Calculated properties

compound & symmetry & theory & result \\
\hline
Y2O2Te (yttrium oxytelluride) & I4/mmm & r2SCAN + spin-orbit coupling & spin-splitting energy ΔE (VB) 0.00 meV; α (VB spin splitting) 0.00 eV Å; spin-orbit-induced spin splitting in the conduction band 0.00 meV; linear spin-splitting coefficient of the conduction band 0.00 eV Å \\
CsScGeCl6 & P312 & r2SCAN + spin-orbit coupling & spin-splitting energy ΔE (VB) 19 meV; spin-orbit-induced spin splitting in the conduction band 8 meV \\
RaPdTeO6 & P312 & r2SCAN + spin-orbit coupling & spin-splitting energy ΔE (VB) 110 meV; spin-orbit-induced spin splitting in the conduction band 12 meV \\
As2SeS2 & P2_1/c & r2SCAN + spin-orbit coupling & spin-splitting energy ΔE (VB) 0.00 meV; α (VB spin splitting) 0.00 eV Å; spin-orbit-induced spin splitting in the conduction band 0.00 meV; linear spin-splitting coefficient of the conduction band 0.00 eV Å \\
(NH4)(N3) (ammonium azide) & Pmna & r2SCAN + spin-orbit coupling & spin-splitting energy ΔE (VB) 0.00 meV; α (VB spin splitting) 0.00 eV Å; spin-orbit-induced spin splitting in the conduction band 0.00 meV; linear spin-splitting coefficient of the conduction band 0.00 eV Å \\
YInCl4 & C2/c & r2SCAN + spin-orbit coupling & spin-splitting energy ΔE (VB) 0.00 meV; α (VB spin splitting) 0.00 eV Å; spin-orbit-induced spin splitting in the conduction band 0.00 meV; linear spin-splitting coefficient of the conduction band 0.00 eV Å \\
AuInZrTe3 & P2_1/m & r2SCAN + spin-orbit coupling & spin-splitting energy ΔE (VB) 0.00 meV; α (VB spin splitting) 0.00 eV Å; spin-orbit-induced spin splitting in the conduction band 0.00 meV; linear spin-splitting coefficient of the conduction band 0.00 eV Å \\
C40H32N2O4 & P-1 & r2SCAN + spin-orbit coupling & spin-splitting energy ΔE (VB) 0.00 meV; α (VB spin splitting) 0.00 eV Å; spin-orbit-induced spin splitting in the conduction band 0.00 meV; linear spin-splitting coefficient of the conduction band 0.00 eV Å \\